First-principles data

At the PET-OMAD-S (machine-learned potential) level, rhombohedral BiHf2N in R3m, #160 shows a Voigt–Reuss–Hill shear modulus of 45.01 GPa, a Hill Young's modulus E_H of 121.3 GPa, an elastic stiffness coefficient c11 of 183.8 GPa, an elastic stiffness coefficient c12 of 86.55 GPa, an elastic stiffness coefficient c13 of 115.5 GPa and an elastic stiffness coefficient c33 of 196.8 GPa.
According to MACE-MPA-0 (machine-learned potential), trigonal Fe3Pd2Co3 in P3m1, #156 has a Voigt–Reuss–Hill shear modulus of 48.18 GPa, a Hill Young's modulus E_H of 131.0 GPa, an elastic stiffness coefficient c11 of 229.5 GPa, an elastic stiffness coefficient c12 of 143.0 GPa, an elastic stiffness coefficient c13 of 95.54 GPa and an elastic stiffness coefficient c33 of 270.2 GPa.